crystal	symmetry	case	theory	remark	result
GeSSe	-	two-dimensional structure	DFT (LDA)	-	softest optical mode frequency at q = 0 (negative if unstable) 97.06 1/cm
tetragonal zirconium oxide sulfide	-	(110) plane strained biaxially by -1.2%	DFT (LDA)	-	hole effective mass (harmonic mean over directions) 0.452 m₀
titanium nitride fluoride	F4̄3m	-	PET-MAD-S 1.6+D3(BJ) (machine-learned potential)	without LO-TO splitting	ω_max(Γ) 558 1/cm
AlGaZnO₄	R3m	-	DFT (PBEsol)	-	softest optical mode frequency at q = 0 (negative if unstable) 102.1 1/cm
CdSn3O4	P4mm	-	r2SCAN+rVV10	-	m_e* 0.93 m₀
orthorhombic zinc silicon nitride	Pna2₁	(010) plane strained biaxially by -2%	GLLB-SC	-	calculated bandgap 5.1 eV
Ni₃Cu₃Sn₂	Pm	-	DFT (PBE)	-	minimum first-shell distance around Sn 2.645 Å; longest Sn–neighbour distance in the first coordination sphere 2.777 Å
ordered WSe₀.₂₅Te₁.₇₅	Pm	-	GLLB-SC	-	calculated bandgap 1.1 eV